{"compound": "amorphous InGaZnO4 (cooled at 270 K/ps)", "system": "O atom (neighbours Zn at 1.98 Å (which has 4 O), Zn at 1.99 Å (5 O), In at 2.04 Å (4 O), Zn at 2.18 Å (4 O); 3.21 Å from the defect) at an O vacancy (charge +2; the missing O was bonded to 2 In and 1 Ga; nearest metals Ga at 1.9 Å, In at 2.4 Å, In at 2.6 Å, Ga at 3.5 Å and Ga at 3.5 Å), 1 eV broadening, energy scale calibrated to ZnO's measured peak", "method": "r2SCAN with a full core hole", "remark": "such values missed their lab check; a learned potential made the glass", "onset energy of the oxygen K-edge NEXAFS spectrum at the 0.25 Mb level [eV]": 530.45, "O K-edge XAS centroid (528–548 eV) [eV]": 538.53, "O K-edge XAS peak position (1st of 5 peaks) [eV]": 530.9, "hν at the 2nd of 5 O K-edge absorption maxima [eV]": 534.8, "energy of the 3rd of 5 peaks in the O K-edge XAS spectrum [eV]": 538.0, "4th peak energy in O K-XANES (of 5 peaks) [eV]": 541.2}